aqueous conversion of [Zr(OH)4(H2O)2] and C6H6O3 into [Zr(C6H5O3)(OH)3(H2O)] with elimination of 2 H2O, ligand, in any protonation state: maltolate; r²SCAN-D4/SMD//B3LYP-D4 with 12 explicit outer waters (remark: not checked against measurements, and ωB97M-V/SMD's mean absolute error on binding constants is 2.5 log units); log_10 K (25 °C) 7.3
wurtzite ZnO (P63mc), Na on Zn's site next to Si on Zn's site, charge +1, C1 symmetry, local vibrational mode: the highest of 4, mainly a stretch of O-Si; r2SCAN; fractional contribution to the kinetic energy of the mode from one oxygen atom located 1.63 Å from the defect silicon 0.54; proportion of the vibrational mode's kinetic energy localised on the silicon of the defect 0.42; angle of the mode eigenvector to the crystallographic c axis at the defect's silicon atom 69 °
beta-Si3N4 (No. 176), Si antisite on the N site next to Si-site Al (Si(N)–Al(Si)), charge +1, spin 1/2, on the N site with 3 Si at a mean 1.73 Å, about C1 symmetry, nucleus: Si with 1 N at 1.92 Å, 2 Si at 2.21 Å and 1 Al at 2.49 Å, part of the defect and with the most spin; r²SCAN on HSE06 geometries (remark: this charge is never the stable one; the isotropic part lacks core polarization); ²⁹Si Fermi contact term -288 MHz; anisotropic ²⁹Si hyperfine constant b (A∥ = a + 2b) -72.4 MHz
4H-SiC(0001), with one OH on each top Si atom, ordered monolayer of the aminosilane C16H34F3NSi (O-H* + R-SiMe2(NMe2) → O-SiMe2R* + HNMe2, R = 12,12,12-trifluorododecyl), 2.44 molecules per nm², 1 per cell; r²SCAN+rVV10 on rev-vdW-DF2 geometries (remark: not checked against measurements; on the hexagonally stacked one of this polytype's two terraces); monolayer formation energy per molecule from the uncoated substrate and the vapor (negative values favorable) -1.09 eV
wurtzite AlN (No. 186), Al-site Ti next to N-site S (Ti(Al)–S(N)), charge +1, spin 1/2, about Cs symmetry, nucleus: Al with 4 N at 1.86 to 1.91 Å, 3.26 Å from the atom with the most spin, mean of 2 alike; r²SCAN on HSE06 geometries; quadrupole coupling constant C_Q(²⁷Al) 2.56 MHz; spin-up minus spin-down electron count in the atom's Voronoi cell 0.004 electrons
α-cristobalite SiO2(101) with 4.9 single silanols per nm², C atom (in a molecule with no bond to the surface; bonded to 3 H and C; one of 6 alike) of intact adsorbed W(NtBu)2(NMe2)2, coverage 0.61 per nm²; r²SCAN ΔSCF on r²SCAN+rVV10 geometries (remark: not checked against measurements); core-level C 1s binding-energy shift (relative to C bonded to 3 H and C in gaseous W(NtBu)2(NMe2)2) 0.28 eV; initial-state part of the C 1s shift (relative to C bonded to 3 H and C in gaseous W(NtBu)2(NMe2)2) 0.75 eV; final-state (screening) part of the C 1s shift (relative to C bonded to 3 H and C in gaseous W(NtBu)2(NMe2)2) -0.47 eV
the reaction Al(CH3)3* + RuCl2(CO)3* → Al(CH3)3Cl* + RuCl(CO)3* on Al/Ru-terminated RuAl(110); r²SCAN+rVV10//rev-vdW-DF2 (remark: the same calculation in rev-vdW-DF2 missed its lab check; the energy of spin polarization is rev-vdW-DF2's; only an estimate, as no saddle converged; the slab's lower magnetic state isn't used); activation barrier with respect to the separately adsorbed reactants 4.62 eV
α-Al2O3 (R-3c), Hf on Al's site next to Mg on Al's site, charge -1, spin 1/2, about C3 symmetry; r²SCAN on HSE06 geometries; total spin population on the Al atoms 0.04 electrons; total spin population on the Hf atoms 0.61 electrons; total spin population on the Mg atoms 0.01 electrons; total spin population on the O atoms 0.34 electrons
diamond cubic Si (Fd-3m), Pt on Si's site next to interstitial Li, charge -1, spin 1, about Cs symmetry, nucleus: Si with 4 Si at 2.35 to 2.37 Å, 3.7 Å from the atom with the most spin, mean of 2 alike; HSE06 (remark: the ground state is unsure; sensitive to the k-mesh; rough, as it's sensitive to the k-mesh; the isotropic part lacks core polarization); smallest-magnitude principal value of the ²⁹Si hyperfine tensor -17.5 MHz; middle principal silicon-29 HFC value by magnitude -18.3 MHz; silicon-29 hyperfine interaction along the principal axis of strongest coupling -24.0 MHz
Si-C bond-breaking step in wet etching of low-k SiCOH (modeled by the Si(OH)3-CH3 cluster) by aqueous OH⁻, plus 4 explicit H2O, etchant conc. 1 M, proceeding associatively; ωB97M-V/C-PCM//B3LYP-D4 (remark: this method missed its lab check; the change with temperature is unreliable; B3LYP-D4 and ωB97M-V disagree, so the saddle may be misplaced); log10 of the per-bond transition state theory rate in s⁻¹ at 80 °C in 1 M etchant -6.2
B substituting for Si at the coincidence interface of tetragonal MoSi2(110) with TiN(001), one solute atom per 1.06 nm², matched at 6:12 surface cells, rotated by 1.7°, TiN strained by 2.7% and -3.8%; RPBE (remark: the same calculation in r2SCAN missed its lab check; an idealized interface, with no sites tried inside the TiN); Rice-Wang ΔW_sep per solute, solute retained on the cleaved TiN surface (< 0 embrittling) 2.17 eV
antiparallel bilayer of H-WTe2 midway between AbA BaB and AbA CbC stacking, stacking order: bottom → top, anions: uppercase; rev-vdW-DF2 (remark: not checked against measurements; sensitive to the choice of valence shells); relative stacking energy (AbA BaB set to zero) 43.31 meV per unit cell; interlayer gap Δz between the interfacial atomic planes 3.636 angstrom
TiN (No. 225), Ir solute, rich limits from the elemental reference phases or the onset of spontaneous vacancy formation, neglecting secondary compound phases; r2SCAN (remark: this method missed its lab check); Ti-rich equilibrium activation enthalpy of diffusion via V_Ti, with its most stable site as the zero of energy 6.60 eV; Q (V_N mechanism, equilibrium, Ti-rich, from the most stable site) 3.18 eV; Q (V_Ti mechanism, equilibrium, N-rich, from the most stable site) 3.42 eV; N-rich equilibrium activation enthalpy of diffusion via V_N, with its most stable site as the zero of energy 8.86 eV
amorphous InGaZnO4 with 6.9 OH per nm², band of the Hf-O stretch of O bonded to Hf and two Zn (mixed with the symmetric Zn-O stretch of O bonded to Hf and two Zn; one mode per cell) at the reacting site after the step O-H* + O-HfCl3* → (O)2HfCl2* + HCl (earlier: HfCl4 binds at O-H and loses Cl as HCl), 1.2 nm² cell; PBEsol (remark: such values missed their lab check in r2SCAN+rVV10; one small patch, and a learned potential made the glass; the product may have lower forms); harmonic wavenumber 692 cm⁻¹
Ru50Ta50 (amorphous), melt-and-quench structure, atoms held fixed; r²SCAN + Kubo-Greenwood on PBEsol geometries (remark: this method missed its lab check on glasses; a learned potential made the glass); ρ_res 151 uOhm cm
baddeleyite-type HfO2, Hf-site Si next to Hf-site Nb (Si(Hf)–Nb(Hf)), most stable geometry for each charge state; HSE06 (remark: not checked against measurements); charge-state +1 relaxation volume, Fermi level pinned to the valence band edge -5.3 Å^3; relaxation volume (charge state +1, electron reservoir at the CBM) -5.2 Å^3; gradient of formation energy against tensile biaxial strain, (001) plane, charge +1, p-type limit (E_F at VBM) 165 meV/%; formation energy strain slope, uniaxial tension ∥ [100], q = +1, E_F − E_VBM = 0 34 meV/%